Calculated properties

PdNiGe₂ [Pmn2₁] by DFT (PBEsol) → density of states within about 0.2 eV of the Fermi level 0.308 states/eV per atom
fluorite-type cobalt disilicide(111) surface [Fm3̄m], 15.3-Å-thick slab by r2SCAN meta-GGA → density of states within about 0.2 eV of the Fermi level 0.444 states/eV per atom
RuVO₄(010) surface [P2₁/c], 7.2-Å-thick slab by r2SCAN meta-GGA → density of states within about 0.2 eV of the Fermi level 0.642 states/eV per atom
CoPtPdNi [P4mm] by DFT (PBEsol) → density of states within about 0.2 eV of the Fermi level 1.123 states/eV per atom, mean Fermi velocity 3.381 10⁵ m/s, spin polarisation near the Fermi level -59.84 %, largest spin moment on one atom 1.903 μB